DFT results

DD-r2SCAN + one-dimensional multiphonon theory with HSE06 coupling run on monoclinic HfO2 [P21/c, no. 14], Sn substitutional on Hf neighboring an interstitial H atom, overall spin moment 0 μB when the defect charge is +1, 1 μB when it is 0 (remark: one charge is never the lowest (negative U); from an extrapolated curve; near or past the s-wave limit, so it only shows fast capture; such values missed their lab check badly, and real capture can be far faster) finished: electron capture cross-section σn at 300 K via direct multiphonon emission, defect charge q = +1 before capture = 2.6e-13 cm²
r2SCAN + one-dimensional multiphonon theory with HSE06 coupling run on wurtzite AlN [P63mc], Re on Al's site, net spin 4 μB at charge 0 and 5 μB at charge -1, in a metastable form at charge 0 (remark: such values missed their lab check badly, and real capture can be far faster) finished: electron capture cross-section σn at 300 K via direct multiphonon emission, defect charge q = 0 before capture = 2.6e-15 cm²
HISS + one-dimensional multiphonon theory with HSE06 coupling run on α-Al2O3, Hg substitutional on Al, overall spin moment 1 μB when the defect charge is 0, 0 μB when it is -1 (remark: from an extrapolated curve; other routes probably dominate; such values missed their lab check badly, and real capture can be far faster) finished: hole capture cross-section σp at 300 K via direct multiphonon emission, defect charge q = -1 before capture = 4.5e-19 cm²
HISS + one-dimensional multiphonon theory with HSE06 coupling run on beta-Si3N4, B substitutional on Si neighboring an O substitutional on N, N site, CN = 3 (Si), d_avg = 1.74 Å, M = 1 μB (q = -1), 0 μB (q = -2), metastable at q = -1 (remark: one charge is never the lowest (negative U); the pair isn't bound at some charges; such values missed their lab check badly, and real capture can be far faster) finished: electron capture cross-section σn at 300 K via direct multiphonon emission, defect charge q = -1 before capture = 3.6e-17 cm²